Within PBEsol ΔSCF on r2SCAN+rVV10 geometries, a Si atom (in C3H9Si; bonded to 3 C, and to Rh of the surface) of the adsorbed product of the step SiMe3(NMe2) → SiMe3* + NMe2* on bare Rh(111) (coverage 1.01 per nm²) (remark: its lab check passed, but had no case like this; the product may have lower forms) is found to have a core-level Si 2p3/2 binding energy (from the Fermi level, calibrated to one measured line) of 99.10 eV. aqueous Si-O scission with HF2⁻ as the etching species (Si(OSiH3)(OH)2-OSiH3 cluster for SiO2) (explicit solvation by 4 further H2O, 1 mol dm⁻³ etchant, by an associative mechanism) was studied in r2SCAN-D4/SMD//B3LYP-D4 (remark: this method missed its lab check; the change with temperature is unreliable), where its log10 of the Eyring rate per bond in s⁻¹ (80 °C, 1 mol/L of etchant) equals 6.3. Within PBEsol on r2SCAN geometries, the recoil ejection of Pt from the surface of clean (111)-oriented platinum surface (0 K, 0.80 nm² cell, outermost Pt kicked outward along the normal, 9 Pt-Pt bonds to the surface) (remark: the same calculation in r2SCAN missed its lab check on differences between elements' cohesive energies) is found to have a frozen-atom removal energy (to take neutral Pt far away with every atom frozen) of 7.94 eV. Within r2SCAN-D4//ωB97X-D3(BJ), the oxidative addition RhCl(PF3)(g) + HF(g) → RhHClF(PF3)(g) (remark: the same calculation in ωB97M-V missed its lab check on activation energies) is found to have an activation enthalpy at 298 K (from separated reactants, triplet path) of 82.5 kJ/mol.